Calculated properties

* Cu (copper) (space group Fm-3m, No. 225), decohesion at a (100) layer of lanthanum atoms substituting for copper, 3.92 La atoms/nm² (1 per 4 primitive surface cells), charge-neutral supercell, cleaved between atomic layers 1.79 Å apart: r2SCAN (remark: this method missed its lab check) change in relaxed work of separation per La atom (bulk-to-surface segregation energy, negative if embrittling) -3.50 eV, relative change in relaxed work of separation with respect to the pure crystal -63.1 %